- N(CH3)2* dissociation into CH3NCH2* and H* on Si-terminated Mo3Si(110) with 14.8 preadsorbed N atoms per nm², 1.35 nm² surface supercell: RPBE//rev-vdW-DF2 (remark: the layer has a lower arrangement that the search missed; the surface itself rearranges; counts from the reactant's rearranged layer; may include a further rebuilding of the surface) transition-state energy relative to that on the clean surface, both referenced to the gas phase -1.11 eV
- MgO, Al_Mg–Ti_Mg, charge 0, spin 3/2, about C2v symmetry, nucleus: O with 1 Al at 1.91 Å, 4 Mg at 2.02 to 2.33 Å and 1 Ti at 2.23 Å, 2.23 Å from the atom with the most spin, mean of 2 alike: hybrid DFT (HSE06) oxygen-17 hyperfine interaction tensor eigenvalue closest to zero -3.05 MHz, ¹⁷O A-tensor eigenvalue of intermediate magnitude -5.55 MHz, ¹⁷O A-tensor eigenvalue of largest magnitude -6.47 MHz, core spin-polarisation contribution to A_iso(¹⁷O) 0.67 MHz